HSE06 predicts that AuK$_{2}$As [Cmcm] (remark: without LO-TO splitting) has a highest optical phonon frequency at Γ of 211 cm^-1.

vdW-DF3-opt1 predicts that ZnBeS$_{2}$ [Pmc2$_{1}$] (remark: without LO-TO splitting) has a highest optical phonon frequency at Γ of 580 cm^-1.

GAM gives Li2LaInO4 [I-42m] (remark: without LO-TO splitting) a highest optical phonon frequency at Γ of 522 cm^-1.

HSE06 gives Sr$_{2}$CN$_{2}$F$_{2}$ [P-3m1] (-1% uniaxial strain parallel to [1-100]) (remark: without LO-TO splitting) a highest optical phonon frequency at Γ of 2155 cm^-1.